When RhPt2Cu8 (space group C2/m) is calculated with DFT (r2SCAN), the real relative permittivity (n² − k²) at 633 nm is -11 and the ε″(633 nm) is 21. We ran DFT (r2SCAN) on Sr3Au2Al4 (space group C2/m) and found that its real relative permittivity (n² − k²) at 633 nm is -11 and its ε″(633 nm) is 7.7. When V6W5Ge (space group Immm) is calculated with DFT (r2SCAN), the real relative permittivity (n² − k²) at 633 nm is 0.58 and the ε″(633 nm) is 27. When EuPuF6 (space group R-3m) is calculated with r2SCAN+U, the real relative permittivity (n² − k²) at 633 nm is 1.7 and the ε″(633 nm) is 0.27. We ran DFT (r2SCAN) on TaNbPtAu (space group P4mm) and found that its real relative permittivity (n² − k²) at 633 nm is 9.1 and its ε″(633 nm) is 24. When Mg5NiAg6 (space group Immm) is calculated with DFT (r2SCAN), the real relative permittivity (n² − k²) at 633 nm is -17 and the ε″(633 nm) is 11. When Sc3Ag4Al2 (space group C2/m) is calculated with DFT (r2SCAN), the real relative permittivity (n² − k²) at 633 nm is -6.0 and the ε″(633 nm) is 12. When BiIn2SbTe4 (space group P2/m) is calculated with r2SCAN+rVV10, the real relative permittivity (n² − k²) at 633 nm is -14 and the ε″(633 nm) is 23. When BaScZn10 (space group Pmmm) is calculated with DFT (r2SCAN), the real relative permittivity (n² − k²) at 633 nm is -2.3 and the ε″(633 nm) is 27. We ran DFT (r2SCAN) on La2MgRh4Ge3 (space group P-4m2) and found that its real relative permittivity (n² − k²) at 633 nm is 3.8 and its ε″(633 nm) is 17. When Zr3Ni3Zn (space group Cmcm) is calculated with DFT (r2SCAN), the real relative permittivity (n² − k²) at 633 nm is -3.8 and the ε″(633 nm) is 19. When La2HfZrP4 (space group P2/m) is calculated with DFT (r2SCAN), the real relative permittivity (n² − k²) at 633 nm is 8.3 and the ε″(633 nm) is 6.8. When BaSr2Au4 (space group Immm) is calculated with DFT (r2SCAN), the real relative permittivity (n² − k²) at 633 nm is -2.0 and the ε″(633 nm) is 12. When SrNi6In6 (space group Immm) is calculated with DFT (r2SCAN), the real relative permittivity (n² − k²) at 633 nm is -4.6 and the ε″(633 nm) is 14. We ran DFT (r2SCAN) on Nb2PdAl (space group P4/mmm) and found that its real relative permittivity (n² − k²) at 633 nm is -7.4 and its ε″(633 nm) is 19. We ran DFT (r2SCAN) on Sc3AuO (space group I4/mcm) and found that its real relative permittivity (n² − k²) at 633 nm is 2.8 and its ε″(633 nm) is 17.